DFT results

Crystal, Symmetry, System, Theory, Largest shift of a host atom [Å]
barium indium oxide, Pmm2, "neutral V_O (site 2 of 4), supercell of 36 atoms", r2SCAN meta-GGA, 0.201
K2 O6 Sn1 Te1, R3, "neutral K_i, supercell of 40 atoms", r2SCAN meta-GGA, 0.264
AcHgO6I, P312, "neutral Cu interstitial, 27-atom cell", r2SCAN meta-GGA, 0.372
Ga1 Ir1 Y2, P4/mmm, "neutral N_i, supercell of 32 atoms", GGA-PBEsol, 0.470
In1 Pd2 Sb1 Ti2, Fdd2, "neutral Pd_i, supercell of 24 atoms", r2SCAN meta-GGA, 0.123
Hf1 Rh6 Sb1, P4/mmm, "neutral C_i, supercell of 32 atoms", r2SCAN meta-GGA, 0.074
Pt4 Si4 Zr3, Immm, "neutral Pt_i, supercell of 33 atoms", r2SCAN meta-GGA, 0.959
Al2 O8 Sn1 W1, Cm, "neutral Al_i, supercell of 36 atoms", GGA-PBEsol, 2.598